First-principles data

antipolar orthorhombic (Pbca) HfO2 with Ba on 3.12% of the cation sites and Ta on 6.25% of the cation sites, stress-free, one quasi-random Hf29Ta2BaO64 cell by HSE06 on r²SCAN+rVV10 geometries (remark: not checked against measurements) → calculated band gap (counting any defect levels) 4.89 eV
ZrC in Fm-3m, Ir_Zr by PBEsol on r²SCAN geometries (remark: not checked against measurements) → solution energy (against bulk Ir and bulk Zr) 4.49 eV
W-doped 2H-MoS2 (P63/mmc) with 4.17% of Mo sites substituted (7.7×10²⁰ cm⁻³), layered bulk, periodic dopants (q = 0), undoped r2SCAN+rVV10 cell, w/o SOC by r²SCAN on r²SCAN+rVV10 geometries (remark: not checked against measurements) → band velocity relative to the undoped band's (corrected for the array's band folding, conduction band, at the level that one electron per dopant would reach) 1.01, spectral weight kept by the unfolded band (conduction band, at the level that one electron per dopant would reach) 99 %, share of the band on W (conduction band, at the level that one electron per dopant would reach) 2.0 %, share of the band on the replaced atom before doping (conduction band, at the level that one electron per dopant would reach) 2.9 %
zinc-blende InP, C_P-P_In, charge 0, spin 1/2, about Cs symmetry, nucleus: P with 3 In at 2.56 to 2.58 Å and 1 P at 2.60 Å, with the most spin by HSE06 → net spin on the atom (in its Voronoi cell) 0.259 electrons, net s spin on the atom (in its PAW sphere) 0.039 electrons, net p spin on the atom (in its PAW sphere) 0.110 electrons, net d spin on the atom (in its PAW sphere) 0.003 electrons
a Si dangling bond (backed by two O and one Si) with added SH near the interface of SiO2 on Si0.75Ge0.25(110) strained to Si, 1.4 Å into the amorphous SiO2 from interface 1 by HISS (remark: one site in one model; the site was built around H, so may be tight; a lower structure may be missing; its depth differs with its charge; not checked against measurements) → passivation reaction energy (negative if exothermic) exchanging atoms with orthorhombic S8 and H2 molecules (Fermi level at mid-gap of Si0.75Ge0.25) -1.82 eV, passivation reaction energy (negative if exothermic) from H2S, releasing 1/2 H2 (Fermi level at mid-gap of Si0.75Ge0.25) -1.32 eV
clean (110)-oriented GaAs surface, surface As atom (bonded to 3 Ga, and to Ga of the adsorbate; 0.1 Å below the adsorbate-free surface's top heavy atom) beside intact adsorbed GaMe3, coverage 0.74 × 10¹⁴ cm⁻² by r²SCAN on r²SCAN+rVV10 geometries (remark: at best metastable, as a reacted form is lower) → Bader charge of As (ground state) -0.71 e, Bader charge of As (with the core hole, counting its charge) -0.75 e
protolysis of Ta(C5H5)(CO)4 with N2H4 in the gas phase, yielding Ta(NH2NH)(CO)4 + CpH by ωB97M-V//ωB97X-D3(BJ) (remark: this method missed its lab check on transition metals' reaction enthalpies) → reaction enthalpy at 298 K 129.5 kJ/mol, Gibbs energy of reaction at 100 °C and 1 bar 125.4 kJ/mol, Gibbs energy of reaction at 200 °C and 1 bar 124.2 kJ/mol, Gibbs energy of reaction at 300 °C and 1 bar 122.9 kJ/mol, Gibbs energy of reaction at 400 °C and 1 bar 121.6 kJ/mol
an SnS-type monolayer of SiGeSe2 (Si and Se above, Ge and Se below), relaxed from a polar start by r²SCAN (remark: not checked against measurements; another form is lower than the polar one) → lattice constant along the armchair axis 4.865 Å, lattice constant along the zigzag axis 3.635 Å, thickness between its outer atomic planes 2.59 Å, polar displacement of the metals along the armchair axis 0.735 Å, electrostatic potential step (vacuum above minus below) -0.516 V
clean (100)-oriented MgO surface, surface Mg atom (bonded to 3 O, and to Cl of the adsorbate; 0.4 Å above the adsorbate-free surface's top heavy atom) beside the adsorbed product of the step TiCl4 → TiCl3* + Cl*, coverage 0.71 × 10¹⁴ cm⁻² by r²SCAN ΔSCF on r²SCAN+rVV10 geometries (remark: its lab check passed, but had no case like this; the product may have lower forms) → core-level Mg 2p3/2 binding-energy shift (relative to the substrate's own line) 0.52 eV, initial-state part of the Mg 2p3/2 shift (relative to the substrate's own line) 0.34 eV, final-state (screening) part of the Mg 2p3/2 shift (relative to the substrate's own line) 0.18 eV
Nb in Im-3m, dissolved Y by PBEsol on r²SCAN geometries (remark: the same calculation in r2SCAN missed its lab check on differences between solutes) → equilibrium activation energy of diffusion by vacancies, from its most stable site 2.85 eV
C on Si's site with added F near the interface of nitrided SiO2 on the polar faces of 4H-SiC, 4H-SiC (0001) Si-face/SiO2 after nitridation, interface 1, 0.7 Å into the 4H-SiC by HSE06 (remark: one site in one model; not checked against measurements) → passivation reaction energy (negative if exothermic) exchanging atoms with F2 molecules (Fermi level at mid-gap of 4H-SiC) -4.04 eV, passivation reaction energy (negative if exothermic) from HF, releasing 1/2 H2 (Fermi level at mid-gap of 4H-SiC) -1.13 eV
amorphous phase of In-Ga-Zn-O with 1:4:1 cation stoichiometry, Ga atom (bonded to 5 O; 3.98 Å from the defect) at an O vacancy holding one H (charge +1; as H on metal; the missing O was bonded to 1 In, 1 Ga and 1 Zn; nearest metals Ga at 1.9 Å, In at 2.1 Å, Zn at 2.2 Å, Ga at 3.5 Å and Zn at 3.6 Å) by HSE06 on r²SCAN geometries (remark: such values missed their lab check; a learned potential made the glass; the sign means little, as η is near 1) → quadrupole coupling C_Q of ⁷¹Ga -19.2 MHz
decomposition of surface-bound SiH2OC(CH3)(CHC(CH3)(O)) to adsorbed acetylacetonate and adsorbed SiH2 on ruthenium (10-11), acac: acetylacetonate by optB88-vdW//rev-vdW-DF2 (remark: the same calculation in rev-vdW-DF2 missed its lab check; the barrier may be too low, as DFT didn't follow the whole path) → activation barrier from the adsorbed reactant 0.11 eV
amorphous phase of In-Ga-Zn-O with 1:1:4 cation stoichiometry, Ga atom (with a share of the trapped electrons; neighbours O at 1.86, 1.88 and 1.96 Å; nearest metal Zn at 2.46 Å; 1.83 Å from the defect) at an O vacancy holding one H (charge -1; as H on metal; the missing O was bonded to 1 Ga and 2 Zn; nearest metals Zn at 1.4 Å, Ga at 1.8 Å, Zn at 2.0 Å, Zn at 3.4 Å and In at 3.6 Å) by LAK on r²SCAN geometries (remark: such values missed their lab check; a learned potential made the glass; it may ionize in a larger cell; metals trap two of the electrons, and in HSE06 such forms are almost never as stable as charge +1) → quadrupole coupling C_Q of ⁷¹Ga -26.6 MHz, field-gradient asymmetry η 0.63
clean α-Al2O3(0001) surface, C atom (bonded to 3 H and C) of intact adsorbed HNEtMe, coverage 0.73 × 10¹⁴ cm⁻² by PBEsol ΔSCF on r²SCAN+rVV10 geometries (remark: not checked against measurements) → core-level C 1s binding-energy shift (relative to C bonded to 3 H and C in gaseous HNEtMe) -0.29 eV
layered hexagonal phase of AlN containing zinc at 4.17% and tin at 4.17% of the cation sites, constrained to stay flat, fully relaxed, single Al44Zn2Sn2N48 SQS by PBEsol (remark: not checked against measurements) → lattice constant a 3.319 Å, lattice constant c 4.214 Å
the reaction Ni(CH2CHCH2)2* → Ni(CH2CHCH2)(CH2CHCH)* + H* on Ni/Si-terminated NiSi(111) precovered with 5.2 I per nm², 1.16 nm² cell by rev-vdW-DF2 (remark: this method missed its lab check on clean surfaces' barriers; the layer rearranges into a higher form than its reference, and a lower one may exist) → activation barrier from the adsorbed reactant 1.04 eV, energy of the transition state relative to the gas-phase reactant 0.05 eV, energy of the transition state less that on the clean surface, both relative to the gas 2.04 eV
SiGe (F-43m) with Mg on 6.25% of the Si sites (1.5×10²¹ cm⁻³), ordered alloy, periodic array of neutral dopants, at the undoped r2SCAN lattice, no spin-orbit coupling by HSE06 on r²SCAN geometries (remark: not checked against measurements) → calculated band gap of the undoped host 1.091 eV
amorphous GaZnO_x (Ga/Zn = 1/1), H atom (neighbours Ga at 1.61 Å (which has 3 O), Zn at 1.67 Å (3 O); nearest O at 2.42 and 2.56 Å) at an O vacancy holding one H (charge +1; as H on metal; the missing O was bonded to 2 Ga and 1 Zn; nearest metals Ga at 1.5 Å, Ga at 2.1 Å, Zn at 2.3 Å, Ga at 3.3 Å and Ga at 3.4 Å) by r²SCAN (remark: such values missed their lab check, which had only other elements; a learned potential made the glass) → quadrupole coupling C_Q of ²H 0.078 MHz, field-gradient asymmetry η 0.45
W-site Y in amorphous Ta40W35Si25, site average by r²SCAN (remark: not checked against measurements; a learned potential made the glass; some hops end in hardly any well; only 1 site gave a value; sites were chosen for an easy hop of the host's atom) → barrier to hop into a neighbouring W vacancy 1.57 eV
fluorinated rutile SnO2(110) surface (4.7 terminal F/nm², 4.7 bridging F/nm²), Mo atom (in Cl2MoO2; bonded to 2 O and 2 Cl, and to 2 F of the surface) of reacted MoO2Cl2 (turned into Cl2FMoO2 (with F from the slab, on F and Sn)), coverage 0.78 × 10¹⁴ cm⁻² by r²SCAN on r²SCAN+rVV10 geometries (remark: other products may be lower) → Bader charge of Mo (ground state) 2.65 e, Bader charge of Mo (with the core hole, counting its charge) 2.34 e, adsorbate's gain of Bader electrons with the core hole (which overstates the charge transfer) 0.30
4H-SiC in P63mc, B_C-Va_Si, at the hexagonal Si site and the quasi-cubic C site, total magnetic moment 1 μB (charge +2) and 0 μB (charge +1), metastable state of charge +1 by HISS (remark: it has rearranged away from the named sites; a lower state was found; one charge is never the lowest (negative U); the same atoms are lower as another defect; this method missed its lab check) → transition level above valence band (+2/+1) 1.72 eV, transition level below conduction band (+2/+1) 1.96 eV
polar orthorhombic (Pca21) HfO2 with Gd on 6.25% of the cation sites and compensating vacancies on 1.56% of the O sites, (001) layer under equibiaxial strain of +1%, one Hf30Gd2O63 special quasi-random cell, domain-wall-free switching with interchange of spacer and polar sublayers by PBEsol (remark: the same calculation in r2SCAN+rVV10 missed its lab check; real films switch at far lower fields) → intrinsic coercive field from the path's steepest slope (forward) 18.0 MV/cm, intrinsic coercive field from the path's steepest slope (backward) 18.4 MV/cm
hydroxylated (-111) surface of monoclinic HfO2 with 2.3 terminal OH/nm² and 2.3 bridging OH/nm², band of the rock of CH2 bonded to C and Si (mixed with the rock of CH3 bonded to C; rock of CH2 bonded to two C; the higher in wavenumber of 2 such; one mode per cell) at the reacting site after the step O-H* + Si(nPr)Cl3 → O-Si(nPr)Cl2* + HCl, in-plane cell area of 1.3 nm² by r²SCAN+rVV10 (remark: the product may have lower forms) → share of the named motion in the band 34 %